DFT results

rev-vdW-DF2 predicts that the reaction MoH2Cp2* → MoHCp2* + H* on Mo(321) precovered with 1.8 (Cp) per nm² (1.67 nm² cell) has a length of the breaking Mo-H bond in the transition state of 2.10 Å, a rigid-slab imaginary frequency at the first-order saddle point, given as a positive number of 386 cm-1, a net Bader charge of the adsorbate at the transition state of -1.71 e and a ΔZPE‡ (forward) of -0.04 eV.